| Crystal | System | Theory | Remark | Log10 of the uptake rate on Mo(110) over that on hydroxylated cristobalite (400 °C) | Log10 of the uptake rate on Mo(110) over that on hydroxylated cristobalite (550 °C) |
|---|---|---|---|---|---|
| bare Mo(110) versus α-cristobalite SiO2(101) with 4.9 single silanols per nm² | initial uptake of MoOCl4 with no inhibitor, precursor at 10 Pa | transition-state theory on r2SCAN+rVV10 (no better than guessing on published processes) | this method missed its lab check on sticking probabilities; first steps on ideal surfaces, not a film's selectivity; this approach missed its lab check on selectivity; uptake on Mo(110) may be too high; uptake on hydroxylated cristobalite may be too low | 3.1 | 3.2 |